amorphous HfO2 with 6.7 OH per nm², reaction O-H* + HfI4 → O-HfI3* + HI at a full inhibitor layer of trimethoxy(propyl)silane (bound by Si(nPr)(OMe)3 + H* → SiC5H13O2* + CH4O; 2.5 per nm²), less one molecule per cell,, 1.19 nm² cell | optB88-vdW//r²SCAN+rVV10 (remark: not checked against measurements; from a constrained structure, not a true saddle; one patch of a glass that a learned potential made; the constraint may raise the top; the true top may be higher) | saddle-point energy relative to the isolated reactants: -0.47 eV | E_a from the adsorbed state: 1.07 eV | ΔE_TS, inhibited minus uninhibited surface, each at its best site: 1.51 eV
non-crystalline SiO2 with 4.1 surface OH groups per square nanometer, reaction [CHO2]* + Hf(NMe2)4 → NMe2* + [CHO2]Hf(NMe2)3 (Hf(NMe2)4 = tetrakis(dimethylamido)hafnium) at a full inhibitor layer of HCOOH (bound by HCOOH + OH* → CHO2* + H2O; 4.1 per nm²), 1.45 nm² periodic slab model | HSE06-D3(BJ)//r²SCAN+rVV10 (remark: not checked against measurements; an unconfirmed saddle; one patch of a glass that a learned potential made; the slab has a lower form) | saddle-point energy relative to the isolated reactants: 0.47 eV | E_a from the adsorbed state: 1.29 eV
amorphous Si3N4 with 4.3 NH2 and 4.3 NH per nm², reaction [C5H9O2]* + HfCl4 → Cl* + [C5H9O2]HfCl3 at a full inhibitor layer of pivalic acid (bound by tBuCOOH + NH2* → C5H9O2* + NH3; 3.4 per nm²), 1.16 nm² cell | optB88-vdW//r²SCAN+rVV10 (remark: not checked against measurements; from a constrained structure, not a true saddle; its edge-sharing tetrahedra may be unusually reactive; one patch of a glass that a learned potential made; the slab has a lower form) | saddle-point energy relative to the isolated reactants: 3.26 eV | E_a from the adsorbed state: 3.77 eV
bare W(110), reaction Ru(tmm)(CO)3 → Ru(tmm)(CO)2* + CO* (Ru(tmm)(CO)3 = tricarbonyl(trimethylenemethane)ruthenium) at a full inhibitor layer of butanethiol (bound by BuSH → C4H9* + S* + ½ H2; 2.7 per nm²), 1.48 nm² cell | r²SCAN+rVV10 (remark: not checked against measurements; the inhibitors move aside, over an unknown barrier) | saddle-point energy relative to the isolated reactants: 0.03 eV | E_a from the adsorbed state: 0.62 eV | ΔE_TS, inhibited minus uninhibited surface, each at its best site: 5.76 eV | ΔE_r for forming the adsorbed products from the non-interacting reactants: -0.97 eV
clean (0001) facet of Ru, reaction HfCp(NMe2)3 → Hf(C5H5)(NMe2)2* + NMe2* (HfCp(NMe2)3 = (cyclopentadienyl)tris(dimethylamido)hafnium) at a full inhibitor layer of acetic acid (bound by AcOH → C2H3O2* + ½ H2; 7.6 per nm²), less one molecule per cell,, 1.57 nm² periodic slab model | r²SCAN+rVV10 (remark: not checked against measurements; from a constrained structure, not a true saddle) | saddle-point energy relative to the isolated reactants: 3.82 eV | E_a from the adsorbed state: 4.47 eV | ΔE_TS, inhibited minus uninhibited surface, each at its best site: 6.31 eV